Task: estimate the DFT (PBEsol) result for Sn on the Bi site in monoclinic BiSc$_{4}$Se$_{2}$ in P2$_{1}$/m, monoclinic (1 out of 4).
Answer: substitution energy E$_{sub}$ -0.06 eV

Task: estimate the r2SCAN+SOC result for As on the Ge site (next to 4 Pt) in orthorhombic NiPt$_{3}$Ti$_{4}$Ge$_{4}$ in Amm2, orthorhombic (1 out of 8).
Answer: substitution energy E$_{sub}$ 0.56 eV

Q: What does HSE06 hybrid DFT give for Si on the Ga site (site 1 of 3) in monoclinic AlGa$_{3}$In$_{4}$Sb$_{8}$ in Pm, monoclinic (1 out of 6) (remark: doubtful: it includes the strain energy of another functional's geometry)?
A: The substitution energy E$_{sub}$ is 1.63 eV.

Q: What does DFT (PBEsol) give for Au on the Ni site (site 2 of 3) in orthorhombic Ni$_{5}$Co in Cmmm, orthorhombic (1 out of 30)?
A: The substitution energy E$_{sub}$ is 0.66 eV.

Q: What does r2SCAN meta-GGA give for Ag on the Ru site in pyrite-type RuO$_{2}$ (1 out of 8)?
A: The substitution energy E$_{sub}$ is 3.22 eV.

Q: What does HSE06+D3(BJ) give for S on the Te site in monoclinic Pt$_{2}$VSe$_{4}$Te$_{2}$ in C2/m, monoclinic (1 out of 6) (remark: doubtful: it includes the strain energy of another functional's geometry)?
A: The substitution energy E$_{sub}$ is 0.09 eV.

Q: What does DFT-LDA give for I substituting for Se (site 2 of 3) in ZnIn2SSe3 in P1 (1 in 15) (remark: doubtful: it includes the strain energy of another functional's geometry)?
A: The substitution energy E$_{sub}$ is 0.86 eV.

Task: estimate the r2SCAN meta-GGA result for Cd substituting for Ca in Ba2CaRuO6 in Fm-3m (1 in 4) (remark: not the ground state).
Answer: substitution energy E$_{sub}$ 4.39 eV

Q: What does DFT-LDA give for Ni on the Au site (14-fold site) in monoclinic BiCu$_{4}$Au$_{8}$ in C2/m, monoclinic (1 out of 16) (remark: doubtful: it includes the strain energy of another functional's geometry)?
A: The substitution energy E$_{sub}$ is 0.77 eV.

Task: estimate the PET-OMat-S+D3(BJ) (machine-learned potential) result for Ba on the K site in tetragonal Mg$_{2}$KRbH$_{6}$ in P4/mmm, tetragonal (1 out of 4).
Answer: substitution energy E$_{sub}$ -0.73 eV

Q: What does DFT-LDA give for Ga substituting for B in Pd5Cu5B2 in F-43m (1 in 4) (remark: doubtful: it includes the strain energy of another functional's geometry)?
A: The substitution energy E$_{sub}$ is 0.15 eV.

Q: What does rVV10 give for Pb substituting for Bi (site 1 of 2) in BiS2 in C2/m (1 in 12) (remark: doubtful)?
A: The substitution energy E$_{sub}$ is 0.27 eV.

Task: estimate the HSE06+D3(BJ) result for Cl on the Br site in orthorhombic TiOBr in Pmmn, orthorhombic (1 out of 8) (remark: doubtful: the cells may differ in a second way, such as a distortion that only some of them made, so their differences needn't come from the stated change).
Answer: substitution energy E$_{sub}$ -0.74 eV

Q: What does PBEsol+D3(BJ) give for Hg on the Ga site (site 1 of 3) in monoclinic Ga$_{3}$InAs$_{4}$ in Pm, monoclinic (1 out of 12) (remark: doubtful: it includes the strain energy of another functional's geometry)?
A: The substitution energy E$_{sub}$ is 1.23 eV.

Q: What does PET-OMat-S+D3(BJ) (machine-learned potential) give for Zr on the Y site (9-fold site) in monoclinic Y$_{2}$I$_{3}$ in C2/m, monoclinic (1 out of 12)?
A: The substitution energy E$_{sub}$ is 1.14 eV.

Q: What does DFT (PBEsol) give for Au on the Rh site (site 1 of 2) in tetragonal Rh$_{3}$Ir in I4/mmm, tetragonal (1 out of 24) (remark: doubtful)?
A: The substitution energy E$_{sub}$ is 0.71 eV.

Q: What does PET-OMat-S (machine-learned potential) give for Sb on the P site in a sheet of AgP$_{2}$VS$_{6}$ (1 out of 4) (remark: not the ground state)?
A: The substitution energy E$_{sub}$ is 1.33 eV.

Task: estimate the r2SCAN meta-GGA result for O on the N site (site 3 of 5) in monoclinic AlGa$_{5}$N$_{5}$As in Cm, monoclinic (1 out of 15).
Answer: substitution energy E$_{sub}$ -0.96 eV

Task: estimate the r2SCAN meta-GGA result for Sn on the Al site in hexagonal AlCu$_{3}$Ti$_{2}$ in P6$_{3}$/mmc, hexagonal (1 out of 6).
Answer: substitution energy E$_{sub}$ 0.52 eV

Task: estimate the MACE-MPA-0 (machine-learned potential) result for N on the O site (site 2 of 2) in tetragonal GeO$_{2}$ in I$\bar{4}$, tetragonal (1 out of 24).
Answer: substitution energy E$_{sub}$ 4.54 eV

Task: estimate the r2SCAN+rVV10 result for Ta on the Zn site in chalcopyrite SnZnSb$_{2}$ (1 out of 8) (remark: doubtful: it includes the strain energy of another functional's geometry).
Answer: substitution energy E$_{sub}$ 2.74 eV

Q: What does DFT (PBEsol) give for Ni substituting for Co in YCo2SiP in I4mm (1 in 10)?
A: The substitution energy E$_{sub}$ is 0.10 eV.

Task: estimate the AM05 result for Pb on the In site in tetragonal InPt$_{2}$Mg in P4/mmm, tetragonal (1 out of 8) (remark: doubtful: it includes the strain energy of another functional's geometry).
Answer: substitution energy E$_{sub}$ 1.36 eV

Q: What does optB88-vdW give for C on the B site in rhombohedral Zr$_{2}$B in R$\bar{3}$m, rhombohedral (1 out of 8) (remark: doubtful: it includes the strain energy of another functional's geometry)?
A: The substitution energy E$_{sub}$ is 1.31 eV.